Computed values

According to optB86b-vdW, ZrRhPdAl (#119) (remark: doubtful: it includes the strain energy of another functional's geometry) has an E_form of -0.85 eV per atom.
At the GGA-PBEsol level, CuAu-type LiBi shows an E_form of -0.40 eV per atom.
At the r²SCAN level, BaMgAuSiGe (#20) shows an E_form of -0.54 eV per atom.
At the GGA-PBEsol level, NaAg2Cl3 (#139) shows an E_form of -0.90 eV per atom.
According to r²SCAN, Na4Li4HfSnO8 (#2) has an E_form of -2.28 eV per atom.
According to GGA-PBEsol, La3Cu4Al2In2 (#42) has an E_form of -0.31 eV per atom.
According to r²SCAN, CdSnGe2O6 (#15) (remark: doubtful: it includes the strain energy of another functional's geometry) has an E_form of -1.57 eV per atom.
At the HSE level, Si5Ge4Sn (#5) (remark: doubtful: it includes the strain energy of another functional's geometry) shows an E_form of 0.04 eV per atom.
At the r²SCAN level, CdBiO3 (#146) shows an E_form of -1.15 eV per atom.
According to PET-OMat-S (machine-learned potential), Zr4N (Cmce) has an E_form of -0.78 eV per atom.
At the MACE-MPA-0 (machine-learned potential) level, a sheet of PtTa2S4Se2 (C2/m) (1 layer) (remark: doubtful: it includes the strain energy of another functional's geometry) shows an E_form of -0.80 eV per atom.
At the GGA-PBEsol level, CdHg2Zn2Se5 (#119) shows an E_form of -0.45 eV per atom.
At the GGA-PBEsol level, Ag6NiRh2Au3 (#65) shows an E_form of 0.15 eV per atom.
At the vdW-DF3-opt1 level, Ca2BiF (P21/c) (remark: doubtful: it includes the strain energy of another functional's geometry) shows an E_form of -2.13 eV per atom.
According to r²SCAN, SnCdHg2Se4 (#121) has an E_form of -0.32 eV per atom.
At the r²SCAN+D3(BJ) level, MgW4Ir5 (P4/mmm) (remark: doubtful: it includes the strain energy of another functional's geometry) shows an E_form of -0.32 eV per atom.